Calculated properties

Formula & Symmetry & System & Method & Remark & Isotropic hyperfine parameter A_iso of chlorine-35 [MHz] & Anisotropic HFCC b for ³⁵Cl (A∥ = a_iso + 2b) [MHz] \\
\hline
4H-silicon carbide & P6_3mc & Cl_C–B_Si pair, 4H polytype, charge -1, spin 1/2, on the hexagonal site of C and the quasi-cubic site of Si, about C1 symmetry, nucleus: Cl with 2 Si at 2.14 to 2.44 Å and 1 B at 2.31 Å, part of the defect, 2.44 Å from the atom with the most spin & PBEsol on HSE06 geometries & the isotropic part lacks core polarization; in a test radical the isotropic part was over 25% off the all-electron value & 39.8 & 2.66 \\